Simulation summary

Task: estimate the Boltzmann equation in r2SCAN+rVV10 result for GeTe4Zr [Cmc21, No. 36].
Answer: relative coherence contribution to the lattice thermal conductivity at 300 K (BTE, r2SCAN) 1.00 %, κ_L,max/κ_L,min at 300 K (r2SCAN, BTE) 7.31, minimum over directions of the lattice thermal conductivity (LTC) at 300 K using r²SCAN with a dispersion correction 1.01 W m⁻¹ K⁻¹, average frequency-normalised phonon broadening at 300 K from r2SCAN including dispersion interactions 1.4 % and r2SCAN BTE lattice thermal conductivity at 300 K, averaged over x, y and z 3.70 W m⁻¹ K⁻¹

Q: What does Boltzmann equation in r2SCAN give for LaY3O6 (lanthanum yttrium oxide) [Ia-3, No. 206]?
A: The relative coherence contribution to the lattice thermal conductivity at 300 K (BTE, r2SCAN) is 9.09 %, the κ_L,max/κ_L,min at 300 K (r2SCAN, BTE) is 1.00, the 300 K lattice thermal conductivity (LTC) in the lowest-κ direction from r2SCAN Boltzmann transport calculations is 7.07 W m⁻¹ K⁻¹, the mean phonon Γ/ω at 300 K (r2SCAN BTE) is 1.73 %, the r2SCAN BTE lattice thermal conductivity at 300 K, averaged over x, y and z is 7.07 W m⁻¹ K⁻¹ and the average lattice thermal conductivity at 300 K for a grain size of 20 nm (r2SCAN) is 2.37 W m⁻¹ K⁻¹.